Calculated properties

atomic C on the Ru/Si-terminated CsCl-type RuSi(110) surface, C coverage 1.4 atoms/nm², lowest-energy site / rev-vdW-DF2 / smallest of the three carbon vibration frequencies in the rigid-lattice approximation 343 cm⁻¹ / intermediate frequency among the three frozen-host vibrational modes of the carbon atom 485 cm⁻¹ / C vib. freq. (fixed host, max. of 3 modes) 875 cm⁻¹
C/Ru(0001) penetration TS, C areal density 1.7 × 10¹⁴ cm⁻², lowest-energy subsurface site no deeper than 2.15 Å ↔ lowest-energy site at 2.15–4.3 Å depth / rev-vdW-DF2 / ν$_⊥$(C) (lower of two modes perpendicular to the path, fixed host) 886 cm⁻¹ / ν$_⊥$(C) (higher of two modes perpendicular to the path, fixed host) 887 cm⁻¹
C adatom on Mo(110), C coverage 1.8 atoms/nm², lowest-energy site / rev-vdW-DF2 / smallest of the three carbon vibration frequencies in the rigid-lattice approximation 179 cm⁻¹ / intermediate frequency among the three frozen-host vibrational modes of the carbon atom 552 cm⁻¹ / C vib. freq. (fixed host, max. of 3 modes) 585 cm⁻¹
an extra C atom in amorphous Ta4N5, in one cell, at the most stable site, with nearby atoms Ta 1.98, Ta 2.03, Ta 2.24, Ta 2.28, Ta 2.33 Å away / r2SCAN meta-GGA (remark: a learned potential made the glass) / lowest of the three local vibrational mode (LVM) frequencies of C in the frozen host 415 cm⁻¹ / partial-Hessian vibrational frequency (only the C atom displaced, middle of three modes) 639 cm⁻¹ / ω$_{max}$ of the three C vibrational modes in the frozen-host approximation 920 cm⁻¹
C adatom on Rh(111), C coverage 1.8 atoms/nm², lowest-energy site / rev-vdW-DF2 / smallest of the three carbon vibration frequencies in the rigid-lattice approximation 509 cm⁻¹ / intermediate frequency among the three frozen-host vibrational modes of the carbon atom 512 cm⁻¹ / C vib. freq. (fixed host, max. of 3 modes) 560 cm⁻¹
single C atom inserted into amorphous TaN, in one cell, at the highest saddle of the easiest endless path, with nearby atoms N 1.37, Ta 2.04, Ta 2.26, Ta 2.27 Å away / r2SCAN meta-GGA (remark: a learned potential made the glass; no mode is imaginary here, as the unstable one also moves the host) / lowest of the three local vibrational mode (LVM) frequencies of C in the frozen host 186 cm⁻¹ / partial-Hessian vibrational frequency (only the C atom displaced, middle of three modes) 631 cm⁻¹ / ω$_{max}$ of the three C vibrational modes in the frozen-host approximation 954 cm⁻¹
C adatom on the Si-terminated Mo$_3$Si(110) surface, C coverage 1.5 atoms/nm², lowest-energy site / rev-vdW-DF2 / smallest of the three carbon vibration frequencies in the rigid-lattice approximation 230 cm⁻¹ / intermediate frequency among the three frozen-host vibrational modes of the carbon atom 491 cm⁻¹ / C vib. freq. (fixed host, max. of 3 modes) 546 cm⁻¹
subsurface interstitial C under the Ir(100) surface, 1.7 C atoms/nm², most stable site 2.15 to 4.3 Å deep / rev-vdW-DF2 (remark: the real surface reconstructs, unlike this one) / smallest of the three carbon vibration frequencies in the rigid-lattice approximation 528 cm⁻¹ / intermediate frequency among the three frozen-host vibrational modes of the carbon atom 610 cm⁻¹ / C vib. freq. (fixed host, max. of 3 modes) 611 cm⁻¹